Simulation summary

Calculations on a (001) slab of tetragonal Pd₄W (No. 87) (7.6 Å thin film) with HISS+SOC yield a DOS near EF (about ±0.2 eV) of 0.616 states/eV per atom.
With MACE-MPA-0 (machine-learned potential), we obtain for tetragonal Al₄Co₅NiTa₂ (No. 139) an enthalpy of formation of -0.47 eV per atom.
Calculations on monoclinic Hg₂SSeTe₆Zn₆ (No. 8) with N12 yield a cell volume per atom of 28.0 Å³/atom.
With PBEsol, we obtain for Co substituting for Ni (site 3 of 3) in LaY2Ni9 (C2/m) (1 in 27) an energy of substitution of 0.40 eV.